Calculated properties

According to DFT-PBEsol, MgNb2O6 (C2/m) has a shear modulus (Hill average) of 46.70 GPa, a Young's modulus (Hill average) of 123.0 GPa, a Poisson's ratio (Hill average) of 0.317, a longitudinal speed of sound in a polycrystal of 6.162 km/s and a transverse speed of sound in a polycrystal of 3.192 km/s.